- clean GaN(0001)-(2×2) surface with Ga adatoms, neutral Sb atom on N's site, 1.05 nm² cell: r2SCAN+rVV10 average Sb–host bond length for Sb in the sixth atomic layer 2.53 Å